Calculated properties

## ordered In0.4Al0.6Sb (Cmc2_1)
r2SCAN+rVV10 results
ΔEf: -0.22 eV/atom

## MoTe3O9 (P31c)
PBEsol results
ΔEf: -1.31 eV/atom

## Li4Au2InSn (P-4m2)
r2SCAN results
ΔEf: -0.54 eV/atom

## Hf2(CN2)F6 (I222)
r2SCANh results
ΔEf: -2.96 eV/atom

## Ba2AuBi (Fm-3m)
r2SCAN+rVV10 results
ΔEf: -1.03 eV/atom

## Mg7AlTi16O32 (P-43m)
r2SCAN results
ΔEf: -3.11 eV/atom

## Tb4YN3 (P6_3/mmc)
r2SCAN results
ΔEf: -1.44 eV/atom

## W5Mo4Re3C12 (Amm2)
r2SCAN results
ΔEf: -0.13 eV/atom

## Zn10Ni3O16 (P2/m)
r2SCAN+U results
ΔEf: -1.33 eV/atom

## Sc4AsSe3 (P6_3/mmc)
r2SCAN results
ΔEf: -1.79 eV/atom

## 2H-GaS
r2SCAN+D4 results
ΔEf: -0.78 eV/atom
experiment: formation enthalpy -209.3 kJ/mol (298 K)

## BaLaGaTiO6 (F-43m)
r2SCANh results
ΔEf: -3.18 eV/atom